Computed values

| Formula | Space group | System | Theory | WF [eV] |
|---|---|---|---|---|
| tetragonal molybdenum monoboride | #141 | (100)-oriented surface, 4.7 Å slab | HSE12s | 4.16 |